Simulation summary

compound	space group	theory	remark	result
Sc2AuGa	Fm-3m, no. 225	DFT (r2SCAN)	-	Sc 3d orbital occupancy per atom 1.8; E_F-referenced center of mass of the occupied Sc 3d partial DOS -2.29 eV; Au 5d orbital occupancy per atom 9.6; E_F-referenced center of mass of the occupied Au 5d partial DOS -5.27 eV; Ga 4s orbital occupancy per atom 1.3; E_F-referenced center of mass of the occupied Ga 4s partial DOS -6.57 eV
MgGa2Te4	I-4	GW (G₀W₀@r²SCAN)	-	calculated energy band gap 2.58 eV
C20H18Fe3N4O18	P-1, no. 2	r²SCAN+rVV10	-	G 19.9 GPa; Young's modulus E 52.1 GPa; negative ratio of transverse to axial strain 0.31; crystal density 2.29 g/cm3; inverse volume compressibility 42.2 GPa; elastic anisotropy index Aᵁ 3.6
RaOs2F12	P-1, no. 2	r²SCAN+rVV10	-	average partial charge on radium by Bader partitioning 1.82 e; average partial charge on osmium by Bader partitioning 2.75 e; average partial charge on fluorine by Bader partitioning -0.61 e
TmSeF	Pnma, no. 62	hybrid DFT (HSE06)	4f levels left out	calculated minimum direct energy gap 4.21 eV
RbNaAgSb	P2_1/m, no. 11	r²SCAN+rVV10	-	Rb 4p orbital occupancy per atom 6.0; occupied Rb 4p band center relative to the valence band maximum -12.13 eV; Ag 4d orbital occupancy per atom 9.9; occupied Ag 4d band center relative to the valence band maximum -4.35 eV; Sb 5s orbital occupancy per atom 1.7; occupied Sb 5s band center relative to the valence band maximum -8.49 eV
Ba3Bi2PuO9	P-3m1, no. 164	DFT (r2SCAN)	-	magnitude of the spin contribution to the plutonium magnetic moment in the presence of SOC 2.02 μ_B
K2Na2CeO4	C2/m, no. 12	DFT (r2SCAN)	-	electron effective mass 35.00 m_e
Rb4CeNp3S8	R-3m, no. 166	r²SCAN+rVV10	-	ΔE_f -1.98 eV atom⁻¹
Ba2ScTaSe6	R-3m	r²SCAN+rVV10	-	reflectance trough wavelength 470 nm; reflectivity at the dip 23 %
HoNiAl4	Cmcm	DFT (r2SCAN)	-	Im ε_inter at ħω = 3 eV 18; Im ε_inter at ħω = 5 eV 8.1
W2(PO4)3	P2_1/c, no. 14	r²SCAN+U	-	effective mass of holes in the b direction 5.2 m_e; effective mass of holes along c* 32 m_e
Bi9I2	P2_1/m, no. 11	r²SCAN+rVV10	-	color coordinate L* 80; a* value 0.00; yellowness (b*) -6; C* 6
Li6Fe5O12	C2, no. 5	hybrid DFT (HSE06)	-	maximum absolute local magnetic moment on Fe (atomic-sphere integration) 3.94 μ_B; maximum absolute local magnetic moment on O (atomic-sphere integration) 0.16 μ_B
aluminum phosphite (Al2(HPO3)3)	P6_3/m, no. 176	DFT (r2SCAN)	-	unsigned quadrupole coupling constant (QCC) of H 0.124 MHz; maximum hydrogen nuclear quadrupole resonance (NQR) frequency 0.093 MHz; EFG V_zz (P) -3.04 ×10²¹ V/m²; EFG asymmetry parameter η at the P site 0.51
HfVIrAl	F-43m, no. 216	DFT (r2SCAN)	-	m_e* (DOS) 3.7 m_e; effective density of states in the conduction band at room temperature 1.8e+20 cm⁻³; energy distance to the next-lowest conduction band with the same spin orientation 0.33 eV; energy offset to the CBM of the other spin channel 0.33 eV; m_h* 0.47 m_e; density of states effective mass of holes 0.58 m_e